First-principles data

RPBE//rev-vdW-DF2 run on layer of adsorbed NH on Si-terminated hexagonal MoSi2(10-11), in-plane cell area 1.07 nm² (remark: not checked against measurements) finished: mean formation energy per adsorbate (0.9 per nm², against NH3(g) and H2(g)) = -0.18 eV, mean formation energy per adsorbate (5.6 per nm², against NH3(g) and H2(g)) = -0.23 eV, mean formation energy per adsorbate (7.5 per nm², against NH3(g) and H2(g)) = -0.21 eV, mean formation energy per adsorbate (9.4 per nm², against NH3(g) and H2(g)) = -0.16 eV, mean formation energy per adsorbate (11.2 per nm², against NH3(g) and H2(g)) = -0.07 eV
RPBE//rev-vdW-DF2 run on Cp/CoAl(110) (Al/Co-terminated), in-plane cell area 0.91 nm² (remark: not checked against measurements; at best metastable in rev-vdW-DF2; a forced packing, past saturation) finished: mean formation energy per adsorbate (5.5 per nm², against CH4(g) and H2(g)) = 7.93 eV
rev-vdW-DF2 run on surface-bound CH3C on the mixed Co/Si-terminated (100) plane of CoSi, in-plane cell area 1.17 nm² (remark: not checked against measurements; the surface itself rearranges; lies above a mixture of thinner and denser layers in rev-vdW-DF2) finished: mean formation energy per adsorbate (9.4 per nm², against CH4(g) and H2(g)) = 2.53 eV
r2SCAN+rVV10//rev-vdW-DF2 run on adsorbed layer of O atoms on N/Ti-terminated TiN(100), in-plane cell area 1.07 nm² (remark: not checked against measurements; may be far too high, as forms that rebuild the surface were set aside) finished: mean formation energy per adsorbate (7.5 per nm², against O2(g)) = -2.52 eV
RPBE//rev-vdW-DF2 run on adsorbate layer of CH3CH(CH2)CH3 on Al3Ti(110) with Al termination, in-plane cell area 1.4 nm² (remark: not checked against measurements) finished: mean formation energy per adsorbate (0.7 per nm², against CH4(g) and H2(g)) = 3.39 eV, mean formation energy per adsorbate (2.9 per nm², against CH4(g) and H2(g)) = 3.36 eV, mean formation energy per adsorbate (3.6 per nm², against CH4(g) and H2(g)) = 3.45 eV, mean formation energy per adsorbate (4.3 per nm², against CH4(g) and H2(g)) = 3.55 eV, mean formation energy per adsorbate (5.0 per nm², against CH4(g) and H2(g)) = 4.00 eV, mean formation energy per adsorbate (5.7 per nm², against CH4(g) and H2(g)) = 4.46 eV
r2SCAN+rVV10//rev-vdW-DF2 run on atomic O adlayer on Rh(111), in-plane cell area 1.01 nm² (remark: the slab's lower magnetic state isn't used) finished: mean formation energy per adsorbate (1.0 per nm², against O2(g)) = -2.32 eV, mean formation energy per adsorbate (4.0 per nm², against O2(g)) = -2.25 eV, mean formation energy per adsorbate (6.0 per nm², against O2(g)) = -2.14 eV, mean formation energy per adsorbate (7.9 per nm², against O2(g)) = -2.08 eV, mean formation energy per adsorbate (9.9 per nm², against O2(g)) = -1.92 eV, mean formation energy per adsorbate (11.9 per nm², against O2(g)) = -1.77 eV
r2SCAN+rVV10//rev-vdW-DF2 run on an adlayer of NH on Mo/N-terminated β-Mo2N(001), 1.08 nm² cell (remark: not checked against measurements; the surface itself rearranges) finished: mean formation energy per adsorbate (9.3 per nm², against NH3(g) and H2(g)) = -0.08 eV, mean formation energy per adsorbate (11.1 per nm², against NH3(g) and H2(g)) = 0.07 eV
r2SCAN+rVV10//rev-vdW-DF2 run on NH overlayer on Cu(111), in-plane cell area 0.9 nm² (remark: at best metastable in rev-vdW-DF2; lies above a mixture of thinner and denser layers in rev-vdW-DF2; may be far too high, as forms that rebuild the surface were set aside) finished: mean formation energy per adsorbate (12.2 per nm², against NH3(g) and H2(g)) = 1.62 eV
rev-vdW-DF2 run on Cp/NiAl(110) (Al/Ni-terminated), in-plane cell area 1.64 nm² (remark: not checked against measurements; lies above a mixture of thinner and denser layers in rev-vdW-DF2) finished: mean formation energy per adsorbate (3.7 per nm², against CH4(g) and H2(g)) = 5.75 eV
rev-vdW-DF2 run on adsorbed layer of H atoms on Hf/N-terminated HfN(100), in-plane cell area 1.03 nm² (remark: not checked against measurements; lies above a mixture of thinner and denser layers in rev-vdW-DF2; the program warned about an electronic state) finished: mean formation energy per adsorbate (7.8 per nm², against H2(g)) = -0.20 eV
optB88-vdW//rev-vdW-DF2 run on cyclopentadienyl (Cp) adlayer on Mo(110), in-plane cell area 1.12 nm² (remark: not checked against measurements) finished: mean formation energy per adsorbate (0.9 per nm², against CH4(g) and H2(g)) = 3.63 eV, mean formation energy per adsorbate (1.8 per nm², against CH4(g) and H2(g)) = 3.63 eV, mean formation energy per adsorbate (2.7 per nm², against CH4(g) and H2(g)) = 3.71 eV, mean formation energy per adsorbate (3.6 per nm², against CH4(g) and H2(g)) = 3.77 eV
r2SCAN+rVV10//rev-vdW-DF2 run on CH3O overlayer on the Si-terminated (011) face of IrSi (b < a < c axis setting), in-plane cell area 1.57 nm² (remark: not checked against measurements; the surface itself rearranges) finished: mean formation energy per adsorbate (6.4 per nm², against CH4(g), H2O(g) and H2(g)) = -0.01 eV, mean formation energy per adsorbate (7.6 per nm², against CH4(g), H2O(g) and H2(g)) = 0.19 eV, mean formation energy per adsorbate (8.9 per nm², against CH4(g), H2O(g) and H2(g)) = 0.33 eV, mean formation energy per adsorbate (10.2 per nm², against CH4(g), H2O(g) and H2(g)) = 0.48 eV
r2SCAN+rVV10//rev-vdW-DF2 run on CH overlayer on W(110), in-plane cell area 1.14 nm² finished: mean formation energy per adsorbate (0.9 per nm², against CH4(g) and H2(g)) = -0.22 eV, mean formation energy per adsorbate (3.5 per nm², against CH4(g) and H2(g)) = -0.28 eV, mean formation energy per adsorbate (5.3 per nm², against CH4(g) and H2(g)) = 0.00 eV, mean formation energy per adsorbate (7.0 per nm², against CH4(g) and H2(g)) = 0.14 eV, mean formation energy per adsorbate (8.8 per nm², against CH4(g) and H2(g)) = 0.30 eV, mean formation energy per adsorbate (10.5 per nm², against CH4(g) and H2(g)) = 0.41 eV
rev-vdW-DF2 run on adsorbed layer of C atoms on Si-terminated C54-TiSi2(111), in-plane cell area 1.36 nm² (remark: not checked against measurements; the surface itself rearranges; at best metastable in rev-vdW-DF2; lies above a mixture of thinner and denser layers in rev-vdW-DF2) finished: mean formation energy per adsorbate (11.0 per nm², against CH4(g) and H2(g)) = 2.06 eV
optB88-vdW//rev-vdW-DF2 run on adlayer of acac on Si-terminated NiSi2(111), 1.54 nm² cell, acac: acetylacetonate (remark: not checked against measurements) finished: mean formation energy per adsorbate (0.7 per nm², against CH4(g), H2O(g) and H2(g)) = 3.77 eV, mean formation energy per adsorbate (1.3 per nm², against CH4(g), H2O(g) and H2(g)) = 3.76 eV, mean formation energy per adsorbate (2.0 per nm², against CH4(g), H2O(g) and H2(g)) = 3.74 eV, mean formation energy per adsorbate (2.6 per nm², against CH4(g), H2O(g) and H2(g)) = 3.75 eV, mean formation energy per adsorbate (4.6 per nm², against CH4(g), H2O(g) and H2(g)) = 4.19 eV, mean formation energy per adsorbate (5.2 per nm², against CH4(g), H2O(g) and H2(g)) = 4.46 eV
RPBE//rev-vdW-DF2 run on an adlayer of CH3C on Al-terminated θ-CuAl2(001), 1.46 nm² cell (remark: not checked against measurements; the surface itself rearranges) finished: mean formation energy per adsorbate (5.5 per nm², against CH4(g) and H2(g)) = 1.97 eV, mean formation energy per adsorbate (6.8 per nm², against CH4(g) and H2(g)) = 2.35 eV, mean formation energy per adsorbate (8.2 per nm², against CH4(g) and H2(g)) = 2.61 eV, mean formation energy per adsorbate (8.9 per nm², against CH4(g) and H2(g)) = 2.86 eV, mean formation energy per adsorbate (9.6 per nm², against CH4(g) and H2(g)) = 3.08 eV, mean formation energy per adsorbate (10.9 per nm², against CH4(g) and H2(g)) = 3.43 eV